Computed values

[r2SCAN+SOC] AlPt2Y (P6_3/mmc, hexagonal): volume = 18.6 Å³/atom
[PBEsol] Cu6NbY2 (P6/mmm, hexagonal): incompressibility = 113 GPa
[r²SCAN] Zr3As4 (I-43d, cubic), uniaxial strain ε = -1.6% along [001]: density of states within about 0.4 eV of the Fermi energy = 0.212 states/eV per atom, elastic strain energy = 2.859 meV per atom, uniaxial normal stress (compression negative) = -2.937 GPa
[PET-MAD-S 1.6 (machine-learned potential)] Hf3GeN (Cmcm), +1.6% biaxial strain in the (100) plane: elastic strain energy = 8.301 meV per atom, half-trace of the in-plane stress tensor (compression negative) = 4.908 GPa
[vdW-DF-cx] Ruddlesden-Popper Sr2TiO4 (I4/mmm), +1.5% biaxial strain in the (001) plane (remark: doubtful: the differences between the cells may be largely numerical noise or rounding): conduction-band effective mass = 0.61 m_e
[r²SCAN] ZrHfSr3O7 (I4mm, tetragonal), lattice parameters set to Sr3HfTiO7 values: ⟨dNN⟩ = 2.144 Å, mean Zr-site bond distance (CN = 6) = 2.030 Å
[r²SCAN] Al7Ni3Pt2Co2 (P4/mmm, tetragonal), +2% equibiaxial strain in (001) (remark: doubtful: the cells may be in different spin or electronic states, so their differences needn't come from the stated change): density of states within about 0.4 eV of the Fermi energy = 0.390 states/eV per atom
[PBEsol] Co4Ta3Ge4 (Immm, orthorhombic): density of states within about 0.4 eV of the Fermi energy = 0.589 states/eV per atom, polycrystalline shear modulus in the Voigt-Reuss-Hill approximation = 101.8 GPa, E_VRH = 264.8 GPa, VRH Poisson's ratio = 0.301, polycrystalline longitudinal sound velocity = 5.472 km/s, polycrystalline transverse sound velocity = 2.919 km/s
[r²SCAN] Mn2Au4Ni3 (C2/m): net magnetization = 1.10 μ_B/atom
[LDA (VWN)] CrZn12 (Im-3) (remark: not the ground state): theoretical Eg = 0.00 eV
[PET-MAD-S 1.6+D3(BJ) (machine-learned potential)] BeCd4S5 (I-4), +1.5% biaxial strain in the (001) plane: volume = 22.4 Å³/atom
[r2SCAN+D3(BJ)] Pd2GeS6 (C2/m): reciprocal of the direction-averaged inverse hole effective mass = 1.111 m_e, median of the optical transition energies = 2.631 eV
[PBEsol+DMFT] beta-dimolybdenum nitride, +2.4% strain along [110], no Poisson relaxation: largest lasting magnetic moment of any d shell in the paramagnetic regime = 0.110 μ_B, largest equal-time local magnetic moment of any d shell = 1.742 μ_B, quasi-particle mass in units of the bare band mass = 1.153
[r²SCAN] Cd2Pb3S3Te2 (R3m, rhombohedral), uniaxial strain ε = +1.5% along [1-100]: volume = 27.2 Å³/atom
[r²SCAN] CsNaInBi (R3m): reciprocal of the direction-averaged inverse hole effective mass = 0.399 m_e
[MACE-MPA-0 (machine-learned potential)] Sn4Ni2Co (R-3m, rhombohedral): C44 = 57.07 GPa, VRH Poisson's ratio = 0.318, polycrystalline longitudinal sound velocity = 4.312 km/s, polycrystalline transverse sound velocity = 2.229 km/s, θD^el = 279.7 K
[PBEsol] AgPS (Pnma, orthorhombic), under an applied pressure of 1 GPa: density of states within about 0.4 eV of the Fermi energy = 0.068 states/eV per atom
[LDA] ZnSn3Cd2O6 (P4mm, tetragonal): theoretical minimum direct band gap = 1.163 eV
[PBEsol] InCu6Pt (P-6m2, hexagonal), under an applied pressure of 5 GPa: density of states within about 0.2 eV of the Fermi energy = 0.335 states/eV per atom
[r²SCAN] ordered Y3Sc0.5In0.5N4 (P2/m, monoclinic), uniaxial strain ε = -1.6% along [100]: lattice constant a = 5.833 Å, unit-cell edge length b = 3.430 Å, c = 11.27 Å, density ρ = 6.017 g/cm3, ⟨dNN⟩ = 2.377 Å, minimum distance from Sc to its nearest neighbors = 2.314 Å
[r2SCAN+SOC] VZr3C2P2 (P-3m1, trigonal): density of states within about 0.4 eV of the Fermi energy = 0.392 states/eV per atom
[DD-RSH-CAM] zinc selenide (ZnSe) (P4_2/mnm, tetragonal): theoretical minimum direct band gap = 2.939 eV; vs experiment: ZnSe (zincblende, F-43m): band gap = 2.67 eV
[PET-MAD-S 1.6 (machine-learned potential)] CdAgSeF (P4/nmm, tetragonal): volume = 17.6 Å³/atom
[HSE12s] Al4BaSe7 (C2/c, monoclinic): theoretical minimum direct band gap = 2.760 eV
[HSE06] Mg3Au8 (C2/m, monoclinic): formation energy from the elements = -0.43 eV/atom
[r²SCAN] ordered Ba0.25Ca0.75Se (Imma, orthorhombic): conduction-band effective mass = 0.43 m_e
[PET-OMat-S (machine-learned potential)] gadolinium dicarbide (GdC2) (C2/m, monoclinic): volume = 13.8 Å³/atom
[r²SCAN] MoTi3 (Immm, orthorhombic): density of states within about 0.2 eV of the Fermi energy = 1.198 states/eV per atom, Fermi velocity averaged over the Fermi surface = 2.802 10⁵ m/s
[r²SCAN] In4Te3 (Pnnm), -3% biaxial strain in the (100) plane: distance from indium to the furthest atom in its first coordination sphere = 3.485 Å, out-of-plane strain normal to (100) = 1.686 %
[PBEsol] Cu3As2O8 (P-1, triclinic) (remark: not the ground state): density of states within about 0.4 eV of the Fermi energy = 0.267 states/eV per atom, spin polarisation of the electronic states near the Fermi level = 12.56 %, largest on-site spin moment = 0.540 μ_B
[PET-OMat-S (machine-learned potential)] WNb3ZrN5 (Imm2, orthorhombic): volume = 11.1 Å³/atom
[PET-OMAD-S (machine-learned potential)] scheelite-type barium tungstate (I4_1/a, tetragonal), initial space group I41/a: C44 = 26.19 GPa, VRH Poisson's ratio = 0.321, polycrystalline longitudinal sound velocity = 3.804 km/s, polycrystalline transverse sound velocity = 1.951 km/s, θD^el = 255.4 K